Crystal, System, Functional, Remark, Mean abs(C_Q) of Zn-67 over all sites [MHz], Average magnitude of C_Q(⁶⁷Zn) for the 8 Zn atoms bonded to 4 O [MHz], Average magnitude of C_Q(⁶⁷Zn) for the 3 Zn atoms bonded to 5 O [MHz]
amorphous InGaZnO_x (In/Ga/Zn molar ratio 4/1/1), "12 Zn atoms, quenched sample no. 7, free of defects", HSE06 on r²SCAN geometries, such values missed their lab check; a learned potential made the glass, 22.5, 22.0, 15.6